Compound & Symmetry & Case & Theory & Remark & Result \\
\hline
Ba$_{2}$SnTiO$_{6}$ & Fm$\bar{3}$m, #225 & - & rigid-ion Morse (force field) & - & energy relative to the P4/mmm phase -2.90 meV atom⁻¹ \\
InGa$_{3}$Se$_{3}$S & P3m1, #156 & +1.5% biaxial strain in the (0001) plane & PET-OMAD-S+D3(BJ) (machine-learned potential) & - & strain energy per atom 3.446 meV atom⁻¹; average in-plane stress (σ$_{xx}$ + σ$_{yy}$)/2 (tensile > 0) 1.564 GPa \\
NaAu$_{3}$S$_{2}$ & C2/m, #12 & - & PET-MAD-S 1.6 (machine-learned potential) & - & volume per atom 23.4 Å3/atom \\
HfTi$_{3}$Si$_{4}$ & Pm, #6 & +3% uniaxial strain along [010] & revPBE & - & density of electronic states g(E) within roughly 0.2 eV on either side of the Fermi level 0.309 states/eV per atom; strain energy per atom 7.991 meV atom⁻¹; σ$_{uniaxial}$ (tensile > 0) 5.376 GPa \\
ScIn2GaO6 & R3 & +1.5% biaxial strain in the (10-10) plane & PBEsol & - & calculated direct band gap 2.403 eV \\
La$_{5}$Sb$_{3}$ & P6$_{3}$/mcm, #193 & - & PBE+D3(BJ) & doubtful & density of electronic states g(E) within roughly 0.4 eV on either side of the Fermi level 0.927 states/eV per atom \\
LaAsTe3 & P21/m & +1.5% uniaxial strain along [100] & MACE-MPA-0 (machine-learned potential) & doubtful: it relaxed to a cell whose proportions differ from the given one's by over 8% & volume per atom 31.1 Å3/atom \\
GaBi (gallium bismuthide) & F$\bar{4}$3m, #216 & on the lattice of GaSb & HSE06 & - & calculated bandgap energy 0.00 eV \\